Simulation summary

Compound	Space group	Functional	Result
NbW7	P4/mmm	DFT-r2SCAN	(ρλ)_max (worst transport axis) 13.5 ×10⁻¹⁶ Ω m²
Mg2ZrIn4	I4/mmm	DFT-r2SCAN	(ρλ)_max (worst transport axis) 19.3 ×10⁻¹⁶ Ω m²
BaScBi	I4/mmm	r2SCAN+rVV10	(ρλ)_max (worst transport axis) 202 ×10⁻¹⁶ Ω m²; degree of spin polarization of the current 59 %
Y2Pt4Zn3	Cmce	DFT-r2SCAN	(ρλ)_max (worst transport axis) 36.0 ×10⁻¹⁶ Ω m²
LaYNi	P21/m	DFT-r2SCAN	(ρλ)_max (worst transport axis) 28.7 ×10⁻¹⁶ Ω m²
VCrB	Pnma	DFT-r2SCAN	(ρλ)_max (worst transport axis) 18.4 ×10⁻¹⁶ Ω m²
Sr5Al5Si	P-6m2	DFT-r2SCAN	(ρλ)_max (worst transport axis) 41.0 ×10⁻¹⁶ Ω m²
Sc10B2Cl15	P-1	DFT-r2SCAN	(ρλ)_max (worst transport axis) 171 ×10⁻¹⁶ Ω m²